Compound	Space group	Case	Method	Remark	Result
Mg2Zn3S4Se	Cm	neutral Zn vacancy defect (next to 3 S and 1 Se), 30-atom host supercell, chemical potentials taken from the elemental phases	WC	doubtful: it includes the strain energy of another functional's geometry	E_f 3.97 eV
LaRhSb2	P4/nmm	-	r²SCAN+D3(BJ)	-	formation energy from the elements -0.96 eV per atom
In4Ga4P3As5	Pm	C substituting for As (site 3 of 5), 1 in 10	HSE06	doubtful	ΔE_sub 3.30 eV
Ti2WAl (110) surface	Fm-3m	slab thickness = 6.7 Å	r²SCAN	-	mean nearest-neighbour distance 2.681 angstrom; slab thickness between the outermost nuclei 4.487 angstrom; minimum distance between any two atoms 2.615 angstrom
Ta6OsRu	C2/m	-	r²SCAN	-	average volume per atom 16.7 Å³ per atom
AgGaS2 (100) surface	Pmn21	slab thickness = 7.8 Å	HSE06	-	surface energy γ 0.18 J/m2
ZrVGe	I4/mmm	-	r²SCAN+rVV10	-	DOS within ~0.2 eV of EF 0.490 states/eV per atom
GeS2	P42/nmc	Se substituting for Ge, 1 in 8	HSE06+D3(BJ)	doubtful: it includes the strain energy of another functional's geometry	ΔE_sub 2.98 eV
ZrNb4VN6	R3	neutral N vacancy defect (site 1 of 2), 48-atom host supercell, chemical potentials taken from the elemental phases	r²SCAN	-	E_f 3.08 eV
Cs3AgO	P63/mmc	-	SevenNet-l3i5+D3(BJ) (machine-learned potential)	-	single-crystal elastic constant C11 19.07 GPa; single-crystal elastic constant C12 8.87 GPa; single-crystal elastic constant C13 4.20 GPa; single-crystal elastic constant C33 20.70 GPa; single-crystal elastic constant C44 -1.16 GPa; maximum zone-centre vibrational frequency of the computational cell 247.2 cm^-1
InGaSTe	R3m	sheet, 1 layer	optB88-vdW	-	theoretical minimum direct energy gap 1.535 eV
Ru2Ni2Cu	P-3m1	-	r²SCAN	-	DOS within ~0.4 eV of EF 1.044 states/eV per atom
RhNiCu2Al4	Amm2	neutral Rh vacancy defect, 32-atom host supercell	r²SCAN	-	DOS within ~0.4 eV of EF 0.281 states/eV per atom
BaSrZn4AlSn3	I212121	-	PET-MAD-S 1.6 (machine-learned potential)	-	formation energy from the elements -0.42 eV per atom
DyNiSb2 (100) surface	P4/nmm	slab thickness = 4.3 Å	PBEsol	doubtful	DOS within ~0.2 eV of EF 2.132 states/eV per atom
Ti5C3P2	R-3m	-	LDA	-	DOS within ~0.4 eV of EF 0.433 states/eV per atom